Simulation summary

Calculations on neutral interstitial Cu in KMgP (space group #67) (under -4.5% of biaxial strain in the (110) plane (on the ordered crystal's own axes), 24-atom cell, from the pure elements) with MACE-MPA-0 (machine-learned potential) yield a defect formation energy of 1.83 eV.
Calculations on CdGeO₆SiZn (space group #146) with SevenNet-0+D3(BJ) (machine-learned potential) yield an energy of formation of -1.87 eV/atom.
Calculations on CN₂Ta₂V (space group #38) with GGA-PBE yield a volume of 11.2 Å³/atom.
Calculations on PtPBr (space group P3m1) with PBE+D3(BJ) yield a bulk modulus of 36 GPa.
Calculations on the (11-20) surface of wurtzite GaP (space group P63mc) (5.8 Å film) with HSE06@PBE yield an ionization energy of 6.11 eV. Experiment gives GaP (F-43m) an ionisation energy of 6.01 eV.
With PBE0@PBE, we obtain for a sheet of MoSTe a calculated band gap of 2.39 eV.
Calculations on a 2D sheet of S₆TaW₂ with PBE+SOC (remark: doubtful: it includes the strain energy of another functional's geometry) yield an energy of formation of -0.88 eV/atom.
Calculations on C₂NbV (space group #166) with GGA-PBEsol yield a density of states within about 0.2 eV of the Fermi level of 0.443 states/eV per atom and a mean Fermi velocity of 4.781 10⁵ m/s.